{"formula": "In8SbAs7", "sg": "F-43m", "case": "La on In's site", "xc": "the study of a defect (r2SCAN+rVV10, against HSE06's band edges)", "defect formation energy at mid-gap under the most favorable growth conditions [eV]": 1.95}
{"formula": "ZnO", "sg": "F-43m", "case": "Ag on Zn's site", "xc": "the study of a defect (r2SCAN, against HSE06's band edges)", "defect formation energy at mid-gap under the most favorable growth conditions [eV]": 2.06}